Calculated properties

We ran HSE06@PBE on the tin oxide SnO2 (space group P3_221) (under an applied pressure of 8 GPa) and found that its calculated minimum direct band gap is 2.482 eV. In experiments on SnO2 (rutile, P42/mnm) at ambient pressure, the band gap is 3.7 eV.